Relaxed structures from a DFT study of interstitial O near the interface of Al2O3 on Ga-terminated GaAs(001)

They can include metastable forms and reference structures, such as a clean host or a free molecule. Learned potentials proposed many of the starting structures, and made any amorphous part.

A periodic cell (Al56As48Ga56H2O96), relaxed in r2SCAN:
258
Lattice="11.3358 0 0 0 11.3358 0 -0.0466 0.1965 31.2178" pbc="T T T"
Ga 8.113 2.849 0.185
Ga 2.589 8.809 0.224
Ga 11.33 11.115 0.279
Ga 5.592 5.337 0.394
Ga 5.289 0.488 0.474
Ga 2.864 2.961 0.879
As 9.819 4.32 1.383
As 1.282 7.138 1.488
As 6.891 7.177 1.539
As 9.748 9.872 1.627
As 4.094 10.088 1.698
As 1.267 1.388 1.777
As 6.991 1.503 1.85
As 4.312 4.326 2.141
Ga 8.43 5.747 2.886
Ga 11.209 2.983 2.979
Ga 11.248 8.532 2.991
Ga 5.585 8.646 3.016
Ga 2.679 5.853 3.087
Ga 8.519 11.348 3.089
Ga 2.726 0.074 3.204
Ga 5.732 2.878 3.406
As 9.82 7.135 4.432
As 9.837 1.568 4.49
As 1.294 4.362 4.483
As 4.149 7.259 4.487
As 1.281 9.96 4.515
As 7.003 10.012 4.503
As 4.156 1.484 4.633
As 7.124 4.443 4.577
Ga 11.247 0.104 5.892
Ga 2.72 2.956 5.948
Ga 5.583 5.817 5.898
Ga 11.228 5.764 5.908
Ga 2.748 8.61 5.95
Ga 8.427 8.559 5.884
Ga 5.616 0.053 5.985
Ga 8.477 2.949 5.965
As 4.171 4.391 7.323
As 1.313 7.193 7.342
As 9.828 10.019 7.307
As 1.309 1.514 7.356
As 7.013 1.544 7.351
As 9.854 4.37 7.392
As 6.992 7.202 7.356
As 4.152 10.018 7.381
Ga 8.442 0.099 8.747
Ga 2.746 0.104 8.791
Ga 11.25 2.922 8.791
Ga 5.582 2.958 8.762
Ga 2.767 5.794 8.754
Ga 8.411 5.769 8.782
Ga 5.593 8.604 8.798
Ga 11.254 8.627 8.767
As 1.346 4.368 10.141
As 4.174 1.534 10.176
As 9.828 1.503 10.206
As 6.992 4.36 10.212
As 4.151 7.217 10.207
As 9.819 7.216 10.176
As 1.333 10.029 10.226
As 7.02 10.05 10.165
Ga 11.282 5.792 11.549
Ga 5.621 0.118 11.597
Ga 2.736 2.943 11.572
Ga 8.391 2.89 11.639
Ga 5.593 5.81 11.627
Ga 8.419 8.628 11.615
Ga 11.267 0.116 11.663
Ga 2.757 8.617 11.69
As 9.887 4.341 12.922
As 1.362 1.563 13.047
As 4.129 4.372 12.953
As 6.97 7.279 13.043
As 4.244 10.066 13.038
As 6.978 1.485 13.104
As 1.308 7.152 13.051
As 9.856 10.001 13.056
Ga 8.485 5.787 14.257
Ga 5.476 2.973 14.418
Ga 2.876 0.188 14.45
Ga 11.276 3.012 14.459
Ga 2.768 5.729 14.464
Ga 11.293 8.609 14.518
Ga 8.422 11.337 14.519
Ga 5.539 8.638 14.608
As 6.984 4.471 15.573
As 9.873 1.513 15.806
As 9.832 7.06 15.838
As 1.58 9.983 15.78
As 3.994 7.228 15.891
As 4.115 1.669 15.995
As 1.364 4.333 15.973
As 7.082 9.97 16.099
Ga 8.229 2.931 16.902
Ga 0.23 0.209 16.999
Ga 5.611 5.85 17.053
Ga 5.823 0.427 17.241
Ga 0.172 5.994 17.357
Ga 8.208 8.024 17.383
Ga 2.388 2.736 17.653
Ga 2.632 8.617 17.759
O 7.008 1.806 17.874
O 0.899 7.703 17.916
H 5.007 4.784 18.013
O 6.662 7.166 17.962
O 1.299 1.245 18.203
O 11.185 10.411 18.431
O 8.725 3.73 18.451
O 4.316 8.399 18.632
O 4.785 11.275 18.688
O 11.275 5.091 18.941
O 9.431 8.006 18.88
Al 11.102 8.712 18.85
O 2.854 3.897 19.027
O 2.345 9.991 19.234
Al 7.548 2.429 19.514
Al 5.818 7.616 19.576
Al 1.126 11.297 19.595
Al 10.05 3.872 19.688
Al 4.077 9.755 19.804
Al 5.208 0.81 20.129
O 6.401 3.779 20.087
Al 4.382 4.059 20.161
Al 1.399 4.767 20.181
O 4.903 6.039 20.244
O 6.924 0.772 20.306
O 9.157 2.293 20.277
O 1.883 6.627 20.308
O 0.361 3.171 20.362
O 7.347 6.892 20.408
O 6.11 9.327 20.355
Al 8.884 7.678 20.612
O 0.001 8.617 20.615
O 4.356 2.245 20.734
Al 7.268 5.18 20.83
O 10.906 11.278 20.767
O 9.073 4.898 20.868
O 1.863 0.9 21.022
Al 3.461 6.698 21.087
O 8.746 9.356 21.135
O 3.911 8.435 21.155
Al 7.336 10.498 21.197
O 4.287 11.019 21.177
O 3.048 4.664 21.319
Al 9.757 1.133 21.356
Al 0.574 7.082 21.454
Al 10.409 9.815 21.623
Al 0.917 2.232 21.708
O 0.333 5.285 21.677
Al 3.391 1.181 21.856
O 9.923 7.116 22.039
O 8.58 0.241 22.211
Al 5.02 9.256 22.32
Al 10.013 5.239 22.419
O 6.811 5.198 22.542
O 10.781 1.836 22.625
O 6.472 10.321 22.821
O 2.178 2.755 22.862
O 3.537 6.559 22.948
O 6.072 7.859 23.02
Al 2.963 4.53 23.116
O 1.064 7.663 23.068
O 6.704 2.084 23.25
O 9.052 3.826 23.308
Al 5.414 6.176 23.323
O 10.792 9.711 23.339
O 4.014 0.788 23.456
Al 7.266 3.771 23.527
O 4.66 4.376 23.553
O 3.731 9.359 23.644
Al 7.695 0.349 23.764
Al 10.66 7.596 23.861
Al 2.637 7.872 23.924
Al 9.874 2.442 24.029
O 10.659 5.799 24.039
Al 7.192 8.832 24.087
O 1.544 0.663 24.303
Al 5.369 1.554 24.254
O 8.278 10.186 24.537
Al 0.427 10.655 24.504
Al 3.098 10.863 24.494
O 8.846 7.83 24.607
Al 1.595 2.599 24.668
O 2.093 4.443 24.697
O 8.776 1.396 24.86
O 11.199 3.06 24.963
O 5.289 6.271 25.065
O 1.784 9.633 25.057
O 6.454 0.468 25.212
O 6.836 4.177 25.169
Al 5.042 4.416 25.329
O 4.684 2.605 25.438
Al 10.932 4.779 25.417
Al 9.514 9.4 25.488
O 2.335 7.123 25.607
O 11.035 8.149 25.59
O 6.142 8.94 25.601
O 10.638 10.789 25.836
O 4.016 11.377 25.954
O 9.43 5.096 26.323
Al 5.905 7.304 26.329
Al 1.334 8.425 26.311
O 2.055 2.27 26.411
Al 2.32 5.428 26.416
Al 5.665 10.489 26.377
Al 7.792 1.161 26.452
Al 9.062 7.095 26.474
Al 3.744 1.736 26.594
O 3.924 4.699 26.648
O 7.433 6.523 26.624
Al 7.622 4.608 26.745
O 0.596 5.118 26.816
O 7.896 2.789 27.074
O 8.916 8.897 27.06
O 4.692 7.218 27.599
Al 10.539 11.089 27.573
O 6.638 11.499 27.626
O 9.036 0.622 27.813
Al 0.865 2.294 27.791
O 2.118 9.015 27.8
O 6.2 4.777 27.892
O 4.839 9.816 27.857
O 10.663 3.092 28.027
O 10.07 6.921 27.953
O 0.707 0.555 28.057
Al 10.394 5.152 28.104
O 4.389 1.7 28.21
Al 4.5 5.503 28.216
O 2.654 5.637 28.395
Al 3.782 8.496 28.404
Al 8.969 2.744 28.476
O 11.03 9.692 28.502
Al 9.683 8.515 28.738
Al 4.873 11.321 28.744
O 8.698 4.551 28.772
Al 1.445 10.359 28.916
O 1.92 2.903 29.087
Al 7.713 11.42 29.205
O 3.049 11.311 29.29
Al 7.064 5.388 29.359
Al 3.17 1.738 29.511
O 7.51 7.067 29.542
Al 1.758 4.712 29.567
O 0.078 5.293 29.626
O 8.387 9.789 29.661
O 8.274 1.867 29.895
O 5.095 5.678 29.89
O 3.551 8.447 30.093
O 6.021 11.44 30.094
H 10.709 0.875 30.371
O 9.929 7.807 30.512
O 1.197 10.132 30.708
Ga 8.059 8.249 30.788
O 7.012 4.474 30.946
O 3.962 1.987 31.051
Ga 10.859 6.303 31.109
O 2.218 4.586 31.201

A periodic cell (Al56As48Ga56H2O96), relaxed in HSE06:
258
Lattice="11.3358 0 0 0 11.3358 0 -0.0466 0.1965 31.2178" pbc="T T T"
O 1.776 4.095 0.247
Ga 8.68 8.705 0.171
Ga 2.6 8.82 0.23
Ga 8.177 2.75 0.26
Ga 5.812 5.512 0.318
Ga 0.157 11.249 0.314
Ga 5.283 0.477 0.492
Ga 2.889 2.907 0.99
As 9.827 4.298 1.386
As 1.279 7.158 1.479
As 7.078 7.273 1.49
As 4.115 10.062 1.71
As 9.911 10.066 1.746
As 1.351 1.339 1.916
As 6.98 1.466 1.88
As 4.392 4.454 1.962
Ga 8.472 5.745 2.919
Ga 11.23 2.971 2.992
Ga 2.706 5.846 3.041
Ga 5.62 8.61 3.006
Ga 11.308 8.536 3.056
Ga 8.461 0.048 3.203
Ga 5.716 2.971 3.338
Ga 2.795 11.351 3.303
As 9.858 7.128 4.448
As 9.857 1.568 4.51
As 1.337 4.352 4.451
As 4.172 7.231 4.466
As 7.008 9.961 4.535
As 4.213 1.514 4.616
As 7.148 4.441 4.574
As 1.33 9.927 4.587
Ga 11.265 0.102 5.916
Ga 2.742 2.949 5.941
Ga 5.597 5.806 5.897
Ga 11.275 5.75 5.907
Ga 8.45 8.536 5.914
Ga 5.631 0.078 5.988
Ga 8.483 2.955 5.98
Ga 2.791 8.578 5.981
As 4.193 4.37 7.323
As 9.854 10 7.319
As 1.342 1.503 7.356
As 7.046 1.527 7.367
As 9.888 4.355 7.383
As 1.352 7.159 7.358
As 7.01 7.173 7.364
As 4.193 10.008 7.385
Ga 2.764 0.087 8.786
Ga 8.46 0.083 8.754
Ga 5.593 2.941 8.762
Ga 11.268 2.912 8.788
Ga 8.428 5.746 8.779
Ga 2.785 5.765 8.766
Ga 5.609 8.596 8.795
Ga 11.276 8.605 8.766
As 4.19 1.507 10.179
As 9.852 1.482 10.206
As 1.365 4.338 10.152
As 7.009 4.335 10.211
As 4.173 7.194 10.206
As 9.836 7.191 10.171
As 1.353 10.005 10.223
As 7.043 10.024 10.173
Ga 11.287 5.77 11.539
Ga 5.628 0.091 11.587
Ga 2.744 2.914 11.569
Ga 8.396 2.864 11.624
Ga 5.601 5.79 11.616
Ga 8.427 8.604 11.607
Ga 11.278 0.095 11.651
Ga 2.765 8.591 11.676
As 4.139 4.345 12.948
As 9.883 4.319 12.914
As 1.366 1.537 13.049
As 1.313 7.127 13.044
As 6.976 7.255 13.043
As 4.246 10.037 13.035
As 9.862 9.977 13.047
As 6.98 1.461 13.099
Ga 8.473 5.758 14.243
Ga 2.871 0.161 14.426
Ga 5.475 2.948 14.403
Ga 11.261 2.991 14.432
Ga 2.759 5.695 14.436
Ga 11.285 8.584 14.491
Ga 8.415 11.314 14.49
Ga 5.536 8.613 14.591
As 6.976 4.444 15.583
As 9.85 1.496 15.787
As 9.815 7.045 15.824
As 1.552 9.971 15.763
As 3.985 7.19 15.877
As 4.1 1.642 15.981
As 1.339 4.319 15.951
As 7.073 9.954 16.085
Ga 8.201 2.886 16.898
Ga 0.194 0.194 16.967
Ga 5.601 5.831 17.046
Ga 5.795 0.397 17.223
Ga 0.138 5.979 17.328
Ga 8.197 8.023 17.357
Ga 2.356 2.712 17.585
Ga 2.614 8.573 17.637
O 6.973 1.773 17.892
O 0.874 7.69 17.89
H 5.005 4.76 18.038
O 6.645 7.172 17.95
O 1.254 1.243 18.172
O 11.117 10.426 18.423
O 8.685 3.675 18.47
O 4.28 8.406 18.602
O 4.761 11.232 18.685
Al 11.09 8.719 18.812
O 11.227 5.068 18.918
O 9.419 8.005 18.868
O 2.811 3.862 18.979
O 2.268 10.005 19.162
Al 7.519 2.434 19.503
Al 5.796 7.63 19.536
Al 1.077 11.304 19.545
Al 10.003 3.87 19.693
Al 3.952 9.76 19.726
Al 5.192 0.767 20.111
O 6.358 3.784 20.066
Al 4.361 4.024 20.064
Al 1.362 4.733 20.112
O 4.898 6.092 20.203
O 1.845 6.574 20.245
O 6.901 0.734 20.321
O 9.09 2.308 20.342
O 0.307 3.155 20.339
O 7.336 6.913 20.394
O 6.027 9.308 20.424
Al 8.882 7.675 20.596
O -0.017 8.616 20.583
O 4.338 2.212 20.681
Al 7.214 5.203 20.797
O 10.87 11.28 20.786
O 9.032 4.919 20.878
O 1.83 0.89 20.991
Al 3.428 6.707 20.991
O 3.709 8.472 21.097
O 8.722 9.354 21.117
O 3.066 4.632 21.237
Al 7.307 10.479 21.197
O 4.236 11.002 21.174
Al 9.703 1.115 21.366
Al 0.551 7.064 21.382
O 0.318 5.272 21.646
Al 10.391 9.791 21.609
Al 0.863 2.203 21.666
Al 3.356 1.2 21.819
O 9.957 7.132 22.036
O 8.549 0.205 22.239
Al 4.881 9.335 22.153
Al 10.007 5.266 22.404
O 6.71 5.2 22.496
O 10.733 1.852 22.623
O 2.137 2.746 22.801
O 6.403 10.344 22.822
O 3.486 6.511 22.862
O 5.761 7.918 22.931
Al 2.953 4.496 23
O 1.095 7.689 22.982
O 6.689 2.129 23.268
O 9.018 3.879 23.348
Al 5.345 6.193 23.272
O 10.778 9.683 23.343
O 3.983 0.872 23.45
Al 7.219 3.82 23.497
O 4.599 4.367 23.59
O 3.629 9.453 23.551
Al 2.686 7.899 23.75
Al 7.681 0.282 23.782
Al 10.821 7.598 23.852
Al 9.823 2.459 24.014
O 10.729 5.797 24.02
O 7.902 7.439 24.044
Al 6.877 8.915 23.969
O 1.472 0.708 24.264
Al 5.352 1.622 24.261
O 8.203 10.046 24.541
Al 0.382 10.675 24.502
Al 3.062 10.931 24.459
Al 1.532 2.578 24.604
O 2.03 4.436 24.553
O 8.774 1.343 24.841
O 9.098 7.656 24.781
O 11.149 3.073 24.974
O 5.259 6.29 25.032
O 6.801 4.227 25.147
O 1.778 9.774 25.107
O 6.438 0.485 25.201
Al 4.989 4.464 25.361
Al 10.888 4.795 25.413
O 2.353 7.199 25.442
O 4.7 2.652 25.507
Al 9.498 9.38 25.516
O 11.11 8.213 25.587
O 5.989 8.987 25.584
O 10.572 10.798 25.828
O 3.997 11.421 25.93
Al 2.262 5.468 25.999
Al 1.406 8.49 26.248
Al 5.857 7.337 26.276
Al 7.797 1.156 26.422
O 2.04 2.31 26.367
O 9.413 5.135 26.364
Al 5.626 10.544 26.376
Al 3.719 1.751 26.597
O 3.773 4.874 26.634
Al 8.994 7.044 26.617
Al 7.594 4.57 26.692
O 0.652 5.231 26.741
O 7.342 6.508 26.786
O 7.953 2.792 27.022
O 8.897 8.86 27.099
O 4.65 7.241 27.569
Al 10.555 11.105 27.56
O 6.696 11.502 27.604
O 9.085 0.691 27.809
Al 0.886 2.307 27.77
O 6.081 4.526 27.806
O 2.125 9.004 27.792
O 4.84 9.857 27.864
O 0.721 0.562 28.014
O 10.695 3.162 27.999
Al 10.435 5.147 28.128
O 9.981 6.898 28.068
O 4.36 1.684 28.216
Al 4.546 5.548 28.246
Al 9.027 2.659 28.428
Al 3.791 8.533 28.408
O 11.027 9.711 28.503
O 8.657 4.504 28.773
Al 9.689 8.558 28.793
Al 4.837 11.327 28.783
Al 1.448 10.358 28.918
O 1.883 2.848 29.115
O 3.082 5.378 29.116
Al 7.707 11.461 29.214
Al 6.977 4.858 29.294
O 3.035 11.306 29.301
Al 3.152 1.73 29.535
O 0.139 5.34 29.598
O 5.724 6.045 29.725
O 8.445 9.846 29.712
Al 1.758 4.584 29.794
O 8.302 1.852 29.876
O 3.569 8.477 30.087
O 6.027 11.46 30.083
H 10.798 0.951 30.391
O 9.817 7.744 30.493
O 1.197 10.136 30.698
O 6.916 4.227 30.926
O 3.957 1.974 31.057
Ga 10.888 6.262 31.147

A periodic cell (Al56As48Ga56H2O96, charge -2), relaxed in HSE06:
258
Lattice="11.3358 0 0 0 11.3358 0 -0.0466 0.1965 31.2178" pbc="T T T"
Ga 8.14 2.907 0.132
Ga 8.603 8.64 0.172
Ga 2.611 8.834 0.203
Ga 5.594 5.408 0.342
Ga 0.104 11.236 0.281
Ga 5.306 0.51 0.445
Ga 2.93 3.015 0.839
As 9.819 4.336 1.398
As 6.958 7.245 1.442
As 1.305 7.169 1.491
As 9.879 10.046 1.741
As 4.12 10.108 1.678
As 1.337 1.463 1.781
As 7 1.561 1.811
As 4.35 4.406 2.116
Ga 8.425 5.79 2.869
Ga 11.225 3.016 2.979
Ga 11.309 8.559 3.037
Ga 5.624 8.652 2.975
Ga 8.463 0.108 3.134
Ga 2.696 5.89 3.081
Ga 2.769 0.114 3.197
Ga 5.746 2.937 3.381
As 9.839 7.153 4.427
As 9.863 1.597 4.493
As 1.323 4.383 4.473
As 4.187 7.281 4.472
As 1.341 9.996 4.532
As 7.013 10.017 4.503
As 4.197 1.513 4.623
As 7.161 4.467 4.574
Ga 11.271 0.132 5.888
Ga 2.745 2.977 5.934
Ga 5.607 5.836 5.884
Ga 11.252 5.784 5.899
Ga 2.791 8.641 5.946
Ga 8.45 8.58 5.878
Ga 5.627 0.087 5.978
Ga 8.501 2.988 5.968
As 4.204 4.399 7.317
As 1.354 7.203 7.331
As 9.863 10.029 7.304
As 1.347 1.526 7.353
As 7.051 1.552 7.35
As 9.893 4.38 7.395
As 7.023 7.208 7.353
As 4.199 10.028 7.394
Ga 8.469 0.111 8.737
Ga 5.607 2.968 8.75
Ga 2.79 5.803 8.742
Ga 2.772 0.114 8.783
Ga 11.281 2.935 8.788
Ga 8.433 5.778 8.774
Ga 5.62 8.614 8.792
Ga 11.284 8.634 8.752
As 1.384 4.367 10.145
As 4.207 1.534 10.175
As 9.864 1.501 10.205
As 7.023 4.358 10.21
As 4.184 7.211 10.205
As 9.853 7.214 10.168
As 1.365 10.027 10.221
As 7.061 10.046 10.167
Ga 11.305 5.792 11.538
Ga 5.647 0.114 11.581
Ga 2.764 2.941 11.567
Ga 8.415 2.887 11.624
Ga 5.614 5.807 11.618
Ga 8.447 8.626 11.605
Ga 11.294 0.114 11.653
Ga 2.778 8.61 11.675
As 9.911 4.333 12.916
As 1.389 1.555 13.048
As 4.157 4.363 12.957
As 1.333 7.142 13.049
As 7 7.269 13.04
As 4.267 10.056 13.026
As 7.003 1.478 13.098
As 9.887 9.988 13.053
Ga 8.501 5.772 14.247
Ga 2.896 0.173 14.431
Ga 5.498 2.963 14.409
Ga 11.292 3.007 14.445
Ga 2.785 5.72 14.454
Ga 11.308 8.591 14.511
Ga 8.441 11.328 14.494
Ga 5.554 8.627 14.584
As 7.002 4.459 15.582
As 9.883 1.503 15.793
As 9.844 7.044 15.841
As 1.589 9.975 15.772
As 4.002 7.232 15.881
As 4.129 1.649 15.983
As 1.374 4.325 15.972
As 7.097 9.961 16.076
Ga 8.228 2.897 16.899
Ga 0.233 0.196 16.977
Ga 5.615 5.861 17.036
Ga 5.827 0.401 17.229
Ga 0.173 5.974 17.368
Ga 8.204 8.027 17.362
Ga 2.397 2.713 17.622
Ga 2.626 8.621 17.723
O 7.01 1.772 17.876
O 0.902 7.689 17.908
H 5.017 4.804 18.015
O 6.65 7.189 17.954
O 1.296 1.233 18.182
O 11.182 10.396 18.408
O 8.719 3.676 18.461
O 4.296 8.385 18.631
O 4.8 11.243 18.68
Al 11.106 8.701 18.839
O 11.249 5.065 18.95
O 9.427 8.006 18.856
O 2.866 3.861 18.989
O 2.334 9.997 19.21
Al 7.537 2.413 19.508
Al 5.793 7.603 19.575
Al 1.099 11.292 19.57
Al 10.027 3.837 19.704
Al 4.049 9.737 19.799
Al 5.209 0.779 20.119
O 6.373 3.759 20.063
Al 4.34 4.027 20.144
Al 1.346 4.745 20.208
O 6.919 0.737 20.317
O 9.118 2.271 20.31
O 4.863 6.034 20.259
O 1.803 6.599 20.325
O 0.332 3.144 20.36
O 7.335 6.87 20.379
O 6.081 9.297 20.397
Al 8.863 7.683 20.578
O 0.002 8.622 20.597
O 4.338 2.209 20.712
O 10.861 11.3 20.726
Al 7.249 5.158 20.803
O 9.038 4.855 20.865
O 1.828 0.88 21.013
Al 3.396 6.696 21.057
O 3.857 8.424 21.136
O 8.743 9.365 21.089
Al 7.323 10.475 21.223
O 4.277 10.998 21.159
O 2.985 4.622 21.273
Al 9.704 1.105 21.387
Al 0.487 7.053 21.475
Al 10.416 9.818 21.587
Al 0.868 2.198 21.713
O 0.299 5.233 21.728
Al 3.366 1.14 21.815
O 9.916 7.072 21.94
O 8.543 0.205 22.268
Al 4.985 9.203 22.315
Al 9.958 5.222 22.424
O 6.769 5.171 22.503
O 10.733 1.827 22.632
O 2.105 2.752 22.862
O 3.441 6.535 22.9
O 6.486 10.259 22.859
O 6.011 7.827 23.002
Al 2.89 4.513 23.07
O 0.962 7.64 23.086
O 6.645 2.047 23.208
Al 5.35 6.145 23.232
O 8.982 3.804 23.294
O 10.806 9.81 23.265
O 3.952 0.75 23.419
O 4.604 4.341 23.437
Al 7.198 3.729 23.469
O 3.664 9.338 23.607
Al 7.676 0.328 23.834
Al 10.538 7.605 23.893
Al 2.553 7.861 23.897
Al 9.841 2.458 24.033
O 10.492 5.806 24.068
Al 7.187 8.866 24.053
Al 5.299 1.546 24.207
O 1.473 0.661 24.343
O 8.803 8.05 24.286
Al 0.34 10.636 24.535
Al 3.023 10.845 24.467
Al 1.543 2.616 24.672
O 2.113 4.431 24.693
O 8.149 10.259 24.838
O 8.739 1.426 24.871
O 11.158 3.117 24.942
O 5.139 6.21 24.962
O 1.738 9.624 25.031
O 6.713 4.097 25.104
O 6.363 0.523 25.22
Al 4.913 4.38 25.23
O 4.526 2.591 25.338
Al 10.757 4.814 25.476
O 6.035 8.92 25.529
O 2.277 7.119 25.586
O 10.974 8.192 25.579
Al 9.395 9.234 25.628
O 10.565 10.705 25.89
O 3.959 11.349 25.922
Al 5.772 7.27 26.161
Al 1.269 8.423 26.275
Al 5.632 10.474 26.328
O 2.005 2.273 26.416
Al 2.269 5.414 26.383
O 7.348 6.517 26.354
Al 7.775 1.101 26.454
Al 3.684 1.698 26.548
O 9.339 4.825 26.49
Al 7.549 4.513 26.617
O 3.898 4.686 26.625
O 0.53 5.152 26.799
O 7.811 2.723 27.11
O 8.787 8.917 27.291
O 4.652 7.213 27.517
Al 8.316 7.211 27.58
Al 10.534 11.081 27.592
O 6.642 11.437 27.62
O 9.032 0.613 27.841
Al 0.857 2.274 27.81
O 6.219 4.761 27.831
O 2.089 9.02 27.757
O 4.815 9.809 27.82
O 0.718 0.535 28.054
O 4.394 1.683 28.143
O 10.665 3.035 28.08
Al 10.331 5.124 28.132
O 9.989 6.916 28.11
Al 4.5 5.506 28.154
Al 3.752 8.491 28.345
O 2.647 5.626 28.361
Al 8.954 2.722 28.467
O 11.059 9.708 28.551
Al 4.907 11.313 28.698
Al 9.783 8.567 28.944
Al 1.482 10.369 28.905
O 8.724 4.462 28.958
O 1.939 2.893 29.079
O 7.54 7.005 29.114
Al 7.736 11.449 29.223
Al 7.052 5.332 29.322
O 3.08 11.318 29.271
Al 3.206 1.741 29.471
Al 1.756 4.708 29.534
O 0.085 5.294 29.63
O 5.131 5.692 29.82
O 8.508 9.897 29.825
O 8.267 1.853 29.906
O 3.501 8.444 30.032
O 6.03 11.444 30.07
H 10.727 0.933 30.376
O 9.974 7.829 30.635
O 1.229 10.182 30.706
O 3.995 2.014 31.007
O 6.999 4.525 30.955
O 2.238 4.612 31.158
Ga 10.905 6.253 31.15
